Simulation summary

We ran AM05 on Mg2CdZn5O8 (Pm) and found that its harmonic average of the effective mass of holes over crystal directions is 0.701 m₀ and its mixing enthalpy with respect to Pm Mg₃Zn₅O₈ and Pm Cd₃Zn₅O₈ is -0.668 meV/atom.